With HSE06 (relaxed in HSE06) + transition-state theory with r²SCAN prefactors, we obtain for interstitial H in amorphous In-Ga-Zn oxide (In:Ga:Zn = 1:3:2) (mean over sites) (remark: a learned potential made the glass; not checked against measurements) an order of magnitude (log10) of the per-second rate at which the proton moves to another O by its lowest-barrier hop at 100 °C, charge state +1 of 4.6, an order of magnitude (log10) of the per-second rate at which the proton moves to another O by its lowest-barrier hop at 250 °C, charge state +1 of 7.0 and an order of magnitude (log10) of the per-second rate at which the proton moves to another O by its lowest-barrier hop at 400 °C, charge state +1 of 8.3. With binary-encounter-Bethe (BEB) theory on Hartree-Fock orbitals with an ωB97M-V threshold, we obtain for gaseous AsO2I (name: iododioxoarsenic) (remark: not checked against measurements) a maximum total ionisation cross section by electron impact of 9.62 Å² and an electron energy at the ionization cross section maximum of 76 eV. Calculations on Co replacing Si at the coincidence-lattice interface between Si-terminated CoSi<sub>2</sub>(111) and β-Si<sub>3</sub>N<sub>4</sub>(0001) (1 antisite/0.49 nm², 4:1 surface-cell match, twist angle 0°, strain in Si<sub>3</sub>N<sub>4</sub> of -1.2% and -1.2%) with r2SCAN (remark: this method missed its lab check; an idealized interface, with no sites tried inside the Si3N4; the fracture surfaces are metastable) yield a Rice–Wang ΔW<sub>sep</sub> per antisite atom, antisite on the CoSi<sub>2</sub> fracture surface (negative = embrittling) of -0.83 eV and a change in the ideal work of separation per unit area, antisite on the CoSi<sub>2</sub> fracture surface of -0.27 J/m^2. With r²SCAN-D4//PBE0-D3(BJ), we obtain for the gas-phase reaction BMe2(NiPr2) → BHMe2 + iPrN=CMe2 (remark: not checked against measurements) a reaction enthalpy ΔH<sub>r</sub> at T = 298 K of 182.2 kJ mol⁻¹. Calculations on *SiOH → *OH + *Si over Ru(10-15) with r²SCAN+rVV10//rev-vdW-DF2 (remark: not checked against measurements) yield a reaction energy with each species adsorbed separately of -0.03 eV. Calculations on a Ga atom (bonded to 5 O; 3.82 Å from the defect) at interstitial H (charge -1; as H on metal; nearest metals Zn at 1.6 Å, In at 1.9 Å, In at 3.0 Å, Zn at 3.3 Å and Zn at 3.3 Å) in amorphous multicomponent oxide with In, Ga and Zn cations in a mole ratio of 2:2:1 with r2SCAN (remark: not checked against measurements; a learned potential made the glass; usually not the lowest form at this charge; includes a lasting rearrangement of the glass; without the cell's charged background, about 0.2 eV higher per unit of positive charge; with the core hole its sign may differ) yield a Ga 1s BE shift (initial state only) vs. mean Ga BE of the defect-free film of 0.30 eV and an initial-state contribution to the Ga 1s binding energy shift, referenced to the same atom with no defect present of 0.14 eV. Calculations on the reaction Si-CH3 + H2O → Si-OH + CH4 of one molecule with one Si-CH3 bond in low-k organosilicate glass (SiCOH) with a 1:1 CH3:Si ratio (Si<sub>22</sub>C<sub>22</sub>O<sub>33</sub>H<sub>66</sub> supercell) (one site picked for a low-lying TS, d(Si–C) = 1.84 Å, attacked Si bound to 3 O + 1 C, leaving C to 3 H + 1 Si, ∠Si–C–X = 111°, 111°, 112°) with PBE0-D3(BJ) on r²SCAN+rVV10 geometries (remark: barely checked against measurements; the glass is a bond-switching model; probably about 0.2 eV too low, to judge by coupled cluster on molecules) yield a transition-state energy relative to the gas-phase molecule and pristine glass of 1.61 eV and an activation energy relative to the molecule's lowest-energy state next to the bond of 1.97 eV. Calculations on Cu on Ti's site in tetragonal SrTiO3 (I4/mcm) (charge -1, spin 1, about C1 symmetry, nucleus: Cu with 6 O at 1.97 to 2.00 Å, part of the defect and with the most spin) with HSE06 (remark: not checked against measurements; some of the distortion may be the host's own) yield a C<sub>Q</sub>(⁶³Cu) of 1.38 MHz and an asymmetry of the EFG tensor of 0.29. With LAK on r²SCAN geometries, we obtain for an O atom (neighbours Ga at 1.82 Å (which has 4 O), Ga at 1.91 Å (4 O), Ga at 1.92 Å (4 O); 1.84 Å from the defect) at an O vacancy (charge +2; the missing O was bonded to 1 In and 2 Ga; nearest metals Ga at 1.9 Å, Ga at 2.2 Å, In at 2.7 Å, Ga at 3.2 Å and Zn at 3.5 Å) in a-InGaZnO<sub>4</sub> (low density, 5.24 g/cc) (remark: such values missed their lab check; a learned potential made the glass) a ¹⁷O QCC (C_Q) of 5.86 MHz and an asymmetry η<sub>Q</sub> of the quadrupole coupling tensor of 0.13. With LAK on r²SCAN geometries, we obtain for an O atom (neighbours Ga at 1.87 Å (which has 3 O), Ga at 1.92 Å (4 O), In at 2.19 Å (5 O); 2.37 Å from the defect) at an O vacancy (charge +1; the missing O was bonded to 1 In and 3 Ga; nearest metals Ga at 1.9 Å, Ga at 2.2 Å, Ga at 2.3 Å, In at 2.5 Å and Ga at 3.4 Å) in amorphous In-Ga-O with In:Ga = 1:5 (remark: a learned potential made the glass; this form is never the stable one in HSE06) a s contribution to the local spin moment in the PAW sphere of 0.009 electrons and an atomic p spin population (PAW sphere) of 0.050 electrons. Calculations on gaseous RhH (name: rhodium monohydride) with ωB97X-D3(BJ) yield a zero-point energy E<sub>ZP</sub> of 0.122 eV and a harmonic wave number ν̃_harm of 1967 cm⁻¹. Calculations on the reaction O-H* + MoCp2H2 → O-MoH2(C5H5)* + CpH (MoCp2H2 = bis(cyclopentadienyl)dihydridomolybdenum) on O-covered TiN(111) (1 ML O in the sites the next N layer would occupy), 1/3 of the O carrying H (cell footprint 0.93 nm², gas pressure set to 10 Pa) with transition-state theory on r²SCAN+rVV10 (remark: this method missed its lab check on sticking probabilities; a higher saddle may lie on the way; a lower path may exist; with estimated vibrations) yield a log10 of net reaction events per site per second at 150 °C, disregarding competing reactions of -18.6, a log10 of net reaction events per site per second at 250 °C, disregarding competing reactions of -15.2, a log10 of net reaction events per site per second at 350 °C, disregarding competing reactions of -12.9 and a log10 of net reaction events per site per second at 450 °C, disregarding competing reactions of -11.2. Calculations on AlMe3 adsorbed on fluorinated rutile TiO2(110), with 5.2 terminal F and 5.2 bridging F per nm² (coverage 0.87 per nm², reacted: split into AlCH3 (on F and O) and C2H6 (unbound), 2 Al-C bonds opened and 1 C-C bond formed) with HSE06-D3//r²SCAN+rVV10 (remark: not checked against measurements; depends on the slab's thickness; counts from the monomer, though the vapour can be largely dimers; the surface is metastable, as it has a lower form; other products may be lower) yield an energy of reactive adsorption from the gas phase, negative for exothermic adsorption of -4.33 eV. With r²SCAN + harmonic transition-state theory, we obtain for a near-interface dangling-bond defect on a C atom bonded to three Si atoms, in SiO<sub>2</sub> on the polar (0001)/(000-1) surfaces of 4H-SiC (0.8 Å into the 4H-SiC from interface 2, the C face, (000-1), of 4H-SiC against SiO2, total charge 0, reaction: C• + NH3 → C-NH2 + H) (remark: one path at one site in one model; only H's modes are counted; no tunnelling; not checked against measurements) a KIE (k<sub>H</sub>/k<sub>D</sub>) of the forward reaction at 125 °C of 8.8, a KIE (k<sub>H</sub>/k<sub>D</sub>) of the forward reaction at 400 °C of 3.4, a hydrogen-to-deuterium isotope effect on the backward reaction rate at 125 °C of 1.2 and a hydrogen-to-deuterium isotope effect on the backward reaction rate at 400 °C of 1.3. Calculations on the formation of SiI<sub>3</sub>* and Me-amd* from SiI<sub>3</sub>N(C(CH<sub>3</sub>)(NCH<sub>3</sub>))(CH<sub>3</sub>)* on the Si-terminated (011) facet of IrSi (indexed with b < a < c) (Me-amd: N,N'-dimethylacetamidinate) with r²SCAN+rVV10//rev-vdW-DF2 (remark: the same calculation in rev-vdW-DF2 missed its lab check; a lower, chelated state may have been missed; the path may rise further; a lower path, on which other bonds change too, may exist; only an estimate, as no saddle converged; further bonds break past the saddle) yield a forward activation barrier from the adsorbed reactant of 0.54 eV. With HISS, we obtain for Ge at an interstitial site (Ge<sub>i</sub>) in elemental silicon (Si) (spin state with total moment 1 μB for defect charge +1 and 0 μB for defect charge 0, metastable form of the defect at charge 0) (remark: one charge is never the lowest (negative U); the carrier changes its orbital on the way; one vibration describes it poorly; from an extrapolated curve; such barriers missed their lab check, and real ones can be far lower) a classical electron capture barrier at charge +1 from the configuration coordinate diagram of 0.08 eV. With r²SCAN+rVV10, we obtain for the etch step (*O)2SiF(OH) + HF(g) + H2O(g) → (*O)SiF2(OH) + *OH + H2O(g) (HF breaking the Si-O back bond, with H2O as the proton's relay) on amorphous SiO<sub>2</sub> surface with 4.1 OH nm⁻² (initial bond lengths at one Si site: Si–F 1.59 Å, Si–O 1.59, 1.61, 1.63 Å, cell area 1.45 nm²) (remark: this method missed its lab check on barriers; a better way to the gas may need less; one patch of a glass that a learned potential made; one site of one small amorphous model; the reference surface relaxed to a lower form; the surface is metastable, as it has a lower form) a maximum energy climb along the path through desorption, from any state to a later one of 0.99 eV. With r²SCAN + T-matrix and Boltzmann transport, we obtain for interstitial Li in MgO (Fm-3m) (charge +1, no free-carrier scattering, 1e20 defects/cm³) (remark: this method missed its lab check on dopants that give free carriers; the defect's scattering is probably a little low) a 300 K lattice thermal conductivity with phonon MFPs boundary-limited to 20 nm of 16.2 W/(m·K), a 300 K lattice thermal conductivity with phonon MFPs boundary-limited to 100 nm of 25.4 W/(m·K) and a 300 K lattice thermal conductivity with phonon MFPs boundary-limited to 1000 nm of 34.6 W/(m·K). With CCSD(T)//ωB97X-D3(BJ), we obtain for the gas-phase EI fragmentation pathway AuCl(C<sub>2</sub>H<sub>4</sub>) + e⁻ → [AuCl]⁺ + C<sub>2</sub>H<sub>4</sub> + 2e⁻ (remark: not checked against measurements) a thermodynamic energy threshold E<sub>thr</sub> at 0 K of 12.46 eV. With PBEsol, we obtain for rutile-structured TiO<sub>2</sub> (fully strained epitaxial (101) film on WO<sub>2</sub>, P1 phase, ideal rutile axes) (remark: not checked against measurements; undoped rutile TiO2 comes out much too soft) an average a-axis polar displacement of titanium atoms of 0.001 Å, a mean polar off-centring of titanium along the b axis of 0.001 Å, an average c-axis polar displacement of titanium atoms of 0.003 Å and an ionic polarization calculated from formal charges of 0.7 μC/cm². Calculations on a parallel bilayer of ZrSe2 with its upper layer shifted 5/6 of the cell's long diagonal from AbC CaB stacking (sites lettered from the bottom, anions in capitals, AbC AbC is at 1/3) with r²SCAN+rVV10 (remark: not checked against measurements) yield a ΔE<sub>stack</sub> vs. AbC AbC of 59.57 meV per unit cell and a vdW gap d<sub>vdW</sub> (atomic plane to atomic plane) of 3.472 Å. With optB88-vdW//rev-vdW-DF2, we obtain for *CH<sub>2</sub>NH → *CHNH + *H over Mo(321) (remark: not checked against measurements) a reaction energy with each species adsorbed separately of -0.44 eV. Calculations on non-polar orthorhombic (Pbcn) HfO2 with Y on 6.25% of the cation sites, Ti on 3.12% of the cation sites and compensating vacancies on 1.56% of the O sites (stress-free, one quasi-random Hf29Y2TiO63 cell) with r²SCAN+rVV10 yield an effective coordination number around O of 2.9 and an average bond length of O of 2.077 Å. With transition-state theory on r²SCAN+rVV10, we obtain for the reaction [C4H8O]H* + MoO2Cl2 → [C4H8O]MoOCl2(OH)* at a full inhibitor layer of butanal (bound by butanal + H* → C4H9O*; 3.0 per nm²), less one molecule per cell, on hydroxylated m-ZrO<sub>2</sub>(-111), bridging OH coverage 4.5 nm⁻² (cell footprint 1.33 nm², gas pressure set to 10 Pa) (remark: not checked against measurements; with estimated vibrations) a log10 of the forward prefactor in s⁻¹ at 400 °C, with the adsorbed state as the initial state of 13.2 and a decadic logarithm of the rate coefficient in s⁻¹ for reaction out of the adsorbed state at 400 °C of -3.8. Calculations on the gas-phase dissociation MoCl4(NCMe)2⁺ → MoCl3(NCMe)2⁺ + Cl (NCMe: acetonitrile) with ωB97M-V//ωB97X-D3(BJ) (remark: not checked against measurements) yield a dissociation energy at 0 K of 1.37 eV. With r²SCAN+rVV10, we obtain for an isolated slab with 5 metal-atom layers built from bulk antipolar Pbca Hf<sub>0.5</sub>Zr<sub>0.5</sub>O<sub>2</sub> in the (010) orientation (pristine surface, alternating planes of hafnium and zirconium, indexed using lattice parameters 10.0, 5.2 and 5.1 Å) (remark: this method missed its lab check) a relative change in interlayer spacing from the bulk value for cation layers 1 and 2 (layer 1 at the face with the higher vacuum level) of -3.7 %, a relative change in interlayer spacing from the bulk value for cation layers 2 and 3 (layer 1 at the face with the higher vacuum level) of 0.3 %, a relative change in interlayer spacing from the bulk value for cation layers 3 and 4 (layer 1 at the face with the higher vacuum level) of 1.0 % and a relative change in interlayer spacing from the bulk value for cation layers 4 and 5 (layer 1 at the face with the higher vacuum level) of -2.7 %. Calculations on F on O's site next to N on O's site in monoclinic HfO2 (P21/c) (charge +1, spin 1/2, on the O site with 3 Hf at a mean 2.08 Å and the O site with 3 Hf at a mean 2.08 Å, about C1 symmetry, nucleus: Hf with 5 O at 2.06 to 2.19 Å, 1 N at 2.10 Å and 1 F at 2.17 Å, 2.1 Å from the atom with the most spin) with DD-PBE0 on HSE06 geometries (remark: this charge is never the stable one) yield a local spin population from Voronoi analysis of 0.012 electrons. With ωB97M-V//ωB97X-D3(BJ), we obtain for gaseous CdBr2 (name: cadmium dibromide) a vertical ionization energy of 10.60 eV. Calculations on titanium-doped ZrO<sub>2</sub> in the polar Pca2_1 phase, Ti on 6.25% of cation sites (0% biaxially strained (001) film, disorder represented by a single Zr<sub>30</sub>Ti<sub>2</sub>O<sub>64</sub> SQS, concerted polarization flip along the tetragonal pathway) with r2SCAN (remark: not checked against measurements) yield a ferroelectric switching energy barrier of 39.0 meV per formula unit, a ΔE between final and initial polarization states, E<sub>final</sub> − E<sub>initial</sub>, with dopants kept on their original sites of 3.1 meV per formula unit and a half of the polarisation reversal 2P_s along the c-axis of 49.0 μC/cm². Calculations on 2H-phase WSe<sub>2</sub> (P63/mmc) with 1.56% As-for-Se substitution (dopant concentration 5.0×10²⁰ cm⁻³) (layered crystal in bulk form, neutral dopant superlattice, r2SCAN+rVV10 cell parameters of the undoped host, SOC excluded) with LAK on r²SCAN+rVV10 geometries (remark: the same calculation in HSE06 missed its lab check) yield an optical m* (undoped host, RBA, same hole density p) of 0.837 m_0 and an unscreened plasma energy E<sub>p</sub> for an equal density of holes in the frozen band structure of the undoped crystal of 0.911 eV. Calculations on aqueous-phase scission of the germanium–silicon bond in Ge(SiH<sub>3</sub>)(OH)<sub>2</sub>-SiH<sub>3</sub> (a molecular model for SiGe) by HF (associative attack at 1 molar etchant, with 3 more water molecules included explicitly) with ωB97M-V/SMD//B3LYP-D4 (remark: this method missed its lab check; in ωB97M-V/SMD it lies below a neighboring minimum, so is no barrier from that side) yield a Gibbs free energy of the first transition state (Ge-F bond formation and 2 H transfers) relative to the separated reactants at 25 °C of 44.2 kJ mol⁻¹ and a Gibbs free energy change at 25 °C from the separated reactants to the third transition state (2 H transfers) of 139.4 kJ mol⁻¹. Calculations on Ge5 Ir3 Y2 (Ibam) (r2SCAN-relaxed structure, c < a < b) with PBEsol yield a resistivity–mean free path product for transport along a, constant-λ approximation of 31.8 ×10⁻¹⁶ Ω m², a (ρ₀λ)_b, constant mean free path of 28.0 ×10⁻¹⁶ Ω m², a resistivity–mean free path product for transport along c, constant-λ approximation of 29.1 ×10⁻¹⁶ Ω m² and a ρ<sub>0λ</sub> from the directionally averaged conductivity in the constant-mean-free-path approximation of 29.6 ×10⁻¹⁶ Ω m².